Simulation summary

monoclinic RuSr2O5 (C2/m) by r²SCAN => magnetization M 0.00 μB per atom
triclinic Mn23Ni7O40 (P-1) by r2SCAN+U => magnetization M 1.16 μB per atom
monoclinic Rh2Y3Ge (C2/c) by r²SCAN => magnetization M 0.00 μB per atom
monoclinic Ga3Cu5Cr2 (P2_1/m) by r²SCAN => magnetization M 0.00 μB per atom